Calculated properties

| Crystal | Symmetry | System | Method | Remark | Result |
|---|---|---|---|---|---|
| MnCo3F12 | C2/c, no. 15 | - | a study of an altermagnet's splitting in HSE06 (with r2SCAN+U's k-mesh correction) | from a coarse k-mesh | HSE06 mean altermagnetic band splitting 0.157 eV |
| Pd2V | Immm, no. 71 | without spin polarization | r2SCAN | - | D_calc 10.35 g/cm^3; cohesion energy 4.56 eV atom⁻¹; total density of states (TDOS) at EF 0.81 per eV per atom |
| SnNiCo4Mn4 | R3m, no. 160 | - | PBE | - | average volume per atom 12.6 Å3/atom |
| ScSrF5 | Cmcm, no. 63 | - | r2SCAN+rVV10 | - | net magnetic moment μ 0.00 μ_B/atom |